Simulation summary

1. WSi2(110)/Si(001) interface with Co substituted for W, incorporated dose: 1.12x10^14 at/cm2: HSE06 hybrid DFT (remark: another sort of site lies lower; a coarse k-mesh; an idealized interface; the same calculation in r2SCAN failed its lab check) change in n-type Schottky barrier height (doped − undoped) -0.02 eV
2. Si in place of Ge at the interface of TiGe2(010) on Ge(001), 1.24×10¹⁴ per cm²: HSE06 hybrid DFT (remark: an idealized interface; the same calculation in r2SCAN failed its lab check) change in n-type Schottky barrier height (doped − undoped) -0.01 eV